{"compound": "WOCl₄ on Si-terminated tetragonal WSi₂(112) with 7.2 preadsorbed H atoms per nm²", "system": "periodic surface cell of 1.24 square nanometres", "method": "rev-vdW-DF2", "remark": "the layer rearranges into a higher form than its reference, and a lower one may exist", "minimum adsorbate–surface W–Si distance [Å]": 2.53, "nearest-neighbour distance from adsorbate W to surface W [Å]": 3.38, "minimum adsorbate–surface Cl–Si distance [Å]": 2.15, "minimum adsorbate–surface O–Si distance [Å]": 1.77, "length of the longest W-Cl bond within the adsorbed species [Å]": 2.81, "r(W–O) within the adsorbate [Å]": 1.83}